When a periodically ordered alloy containing 1 Mg_In per 8 In lattice sites in InP (F-43m) (neutral In7MgP8 cell of symmetry F-43m, in shear on (111) along [11-2], other stresses relaxed) is calculated with DFT-r2SCAN, the true shear stress (at 21% shear strain) is 3.06 GPa, the true shear stress (at 24.5% shear strain) is 3.36 GPa, the true shear stress (at 28% shear strain) is 3.61 GPa, the true shear stress (at 31.5% shear strain) is 3.80 GPa, the true shear stress (at 35% shear strain) is 3.94 GPa and the true shear stress (at 36.8% shear strain) is 3.95 GPa.

When AlN (F-43m) (in shear on (111) along [11-2], other stresses relaxed) is calculated with DFT-r2SCAN, the true shear stress (at 42% shear strain) is 10.9 GPa.